SevenNet-0+D3(BJ) (machine-learned potential) run on lutetium gallium aluminum oxide (LuGaAl2O6) in C2/m, No. 12 (remark: without LO-TO splitting) finished: highest optical phonon frequency at Γ = 863 cm-1
MACE-MPA-0 (machine-learned potential) run on Zr2CN in P4/mmm, No. 123 finished: compression modulus = 256 GPa
HSE06@PBE run on ordered Sn0.5Si0.5TeF in Pmn2_1, No. 31 finished: calculated lowest direct band-gap energy E_dir = 1.095 eV
AM05 run on face-centered cubic nickel finished: elastic stiffness constant C12 = 183.1 GPa, elastic stiffness constant C44 = 152.5 GPa, largest atomic spin magnetic moment = 0.600 μB, isotropic Poisson ratio (VRH) = 0.293, longitudinal acoustic velocity (polycrystalline average) = 6.297 km/s, polycrystalline transverse sound velocity = 3.409 km/s; vs expt.: C12 147 GPa (single crystal, bulk value, ultrasonic), C44 122 GPa (single crystal, 298 K, zero magnetic field), ordered moment 0.6 μB (fcc, for Ni, 0 K, neutron diffraction), Poisson's ratio 0.312 (fcc), longitudinal speed of sound 5.6 km/s (approximate), transverse speed of sound 2.988 km/s (polycrystal, ultrasonic)
DFT-PBEsol run on BiSb3Se4Te2, sheet finished: electron affinity = 4.74 eV
DFT-PBE run on intermetallic W2CoNi in Pmmm, No. 47, (001) in-plane biaxial strain of +0.75% finished: D(E) averaged from about 0.2 eV below to about 0.2 eV above E_F = 0.743 states/eV per atom, average v_F = 3.691 10⁵ m/s, elastic strain energy = 2.353 meV per atom, average in-plane stress (tensile positive) = 3.994 GPa
DFT-r2SCAN run on Mn6RuPtN2 in P4/mmm (remark: doubtful: it includes the strain energy of another functional's geometry) finished: formation enthalpy = -0.26 eV atom⁻¹
DFT-r2SCAN run on yttrium gallium aluminum nitride (YGa3Al4N8) in Cm, No. 8 finished: formation enthalpy = -1.21 eV atom⁻¹